Calculated properties

| Crystal | Symmetry | System | Method | Remark | Result |
|---|---|---|---|---|---|
| beta-Si3N4 | - | phosphorus dopant on a silicon site next to a carbon dopant on a silicon site, defect charge 0, electron spin 1/2, point symmetry ~C1 | HSE06 | - | net unpaired spin on all carbon atoms combined 0.65 electrons; net unpaired spin on all nitrogen atoms combined 0.20 electrons; net unpaired spin on all phosphorus atoms combined 0.01 electrons; net unpaired spin on all silicon atoms combined 0.14 electrons |
| C | #227 | substitutional copper, q = 0, S = 3/2, approximately Td symmetry | PBEsol on HSE06 geometries | - | net unpaired spin on all carbon atoms combined 2.30 electrons; net unpaired spin on all copper atoms combined 0.70 electrons |
| 4H-SiC | - | iron dopant on a silicon site, 4H, q = 0, S = 2, Si(h) site, approx. Cs symmetry | r2SCAN on HSE06 geometries | - | net unpaired spin on all carbon atoms combined 0.36 electrons; net unpaired spin on all iron atoms combined 3.37 electrons; net unpaired spin on all silicon atoms combined 0.27 electrons |
| monoclinic HfO2 | - | carbon interstitial, defect charge +3, electron spin 1/2, point symmetry ~C1 | PBEsol on HSE06 geometries | this charge is never the stable one | net unpaired spin on all carbon atoms combined 0.54 electrons; net unpaired spin on all hafnium atoms combined 0.06 electrons; net unpaired spin on all oxygen atoms combined 0.40 electrons |
| HfZrO4 | Pc | C on O's site, polar orthorhombic phase, Hf and Zr in alternate (001) planes, charge +1, spin 1/2, on the O site with 2 Hf and 2 Zr at a mean 2.19 Å, about C1 symmetry | DD-PBE0 on HSE06 geometries | this charge is never the stable one | net unpaired spin on all carbon atoms combined 0.64 electrons; net unpaired spin on all hafnium atoms combined 0.10 electrons; net unpaired spin on all oxygen atoms combined 0.26 electrons; net unpaired spin on all zirconium atoms combined 0.00 electrons |
| α-quartz SiO2 | #154 | carbon dopant on an oxygen site next to a carbon dopant on an oxygen site, defect charge -1, electron spin 1/2, point symmetry ~C1 | DD-PBE0 on HSE06 geometries | - | net unpaired spin on all carbon atoms combined 0.77 electrons; net unpaired spin on all oxygen atoms combined 0.10 electrons; net unpaired spin on all silicon atoms combined 0.13 electrons |
| diamond cubic Si | Fd-3m | C on Si's site next to Sb on Si's site, charge 0, spin 1/2, about C3v symmetry | r2SCAN on HSE06 geometries | - | net unpaired spin on all carbon atoms combined 0.30 electrons; net unpaired spin on all antimony atoms combined 0.13 electrons; net unpaired spin on all silicon atoms combined 0.57 electrons |
| monoclinic ZrO2 | P21/c | C on O's site next to a vacancy of O, charge +1, spin 1/2, on the O site with 4 Zr at a mean 2.21 Å and the O site with 3 Zr at a mean 2.09 Å, about C1 symmetry | r2SCAN on HSE06 geometries | this charge is never the stable one | net unpaired spin on all carbon atoms combined 0.68 electrons; net unpaired spin on all oxygen atoms combined 0.21 electrons; net unpaired spin on all zirconium atoms combined 0.11 electrons |